Calculated properties

Calculations on an O atom (neighbours Ga at 1.85 Å (which has 4 O), Zn at 2.05 Å (4 O), In at 2.20 Å (5 O), Zn at 2.26 Å (4 O); 2.93 Å from the defect) at an O vacancy holding one H (charge +1; as H on metal; the missing O was bonded to 2 Ga and 1 Zn; nearest metals Ga at 1.9 Å, Zn at 2.4 Å, Ga at 2.9 Å, Ga at 3.0 Å and In at 3.5 Å) in non-crystalline InGaZnO4 with HSE06 on r2SCAN geometries (remark: such values missed their lab check; a learned potential made the glass) yield a ¹⁷O C_Q of -1.71 MHz and an asymmetry parameter η of the electric field gradient tensor of 0.19.